Simulation summary

formula; symmetry; theory; result
RbK₂PuI₈; P1̄, #2; r2SCAN+U; "average Bader charge of Rb 0.88 e; average Bader charge of K 0.85 e; average Bader charge of Pu 1.86 e; average Bader charge of I -0.56 e"
NaTbF₄; I4₁/amd, #141; DFT-r2SCAN; "main component Vzz of the EFG tensor at Na 0.103 ×10²¹ V/m²; ηQ(Na) 0.00; absolute value of the nuclear quadrupole coupling constant of sodium 0.258 MHz; highest Na NQR frequency 0.129 MHz; main component Vzz of the EFG tensor at F 2.20 ×10²¹ V/m²; ηQ(F) 0.55"
Ba₈Al₁₀O₅(BO₃)₁₂; P1̄, #2; DFT-r2SCAN; electron effective mass m* 0.56 mₑ
TiNiPd; C2/m, #12; DFT-r2SCAN; average interband ε₂ between 800 and 2500 nm 28
Cs2US4; I4/mmm; DFT-HSE06; "theoretical direct band gap 1.40 eV; theoretical band gap with SOC 1.01 eV; theoretical Eg^dir (with SOC) 1.01 eV"
Ba2In5As5; Pnma; r2SCAN + SOC; "spin-orbit-induced spin splitting in the valence band 0.00 meV; spin-splitting coefficient αVB 0.00 eV Å; spin splitting ΔCB 0.00 meV; coefficient α of the linear-in-k spin splitting in the conduction band 0.00 eV Å"
Sr₂AuF₆; Cmce, #64; r2SCAN shifted to the HSE06 gap; "photon energy at which the direct absorption coefficient reaches 1 μm⁻¹ 5.92 eV; theoretical onset energy in excess of the band gap Eg 2.85 eV; photon energy at which the direct absorption coefficient reaches 10 μm⁻¹ 6.12 eV; absorption coefficient at 589 nm from direct transitions 0.00 per μm; ideal solar cell efficiency η (thickness L = 0.5 μm, direct absorption) 0.1 %"
Ba₂In₂Bi₂Sb; C2/m, #12; r2SCAN+rVV10; "imaginary dielectric function ε2 (interband only) at 3 eV 12; imaginary dielectric function ε2 (interband only) at 5 eV 5.5"